Computed values

CdCl2-type NiCl2 (R-3m); r2SCAN+rVV10; density ρ: 3.66 g cm⁻³; energy relative to competing phases: -369 meV atom⁻¹; atomisation energy per atom: 3.64 eV per atom; vs measured: density 3.51 g/cm³ (hexagonal), cohesive energy 3.33 eV per atom
Gd3N2S (P-3m1), face: (0 0 1); r2SCAN, with faces that a learned potential relaxed and DFT didn't; formation energy of a 5 nm nanoparticle from MLIP-relaxed slabs (no DFT relaxation): -1.770 eV per atom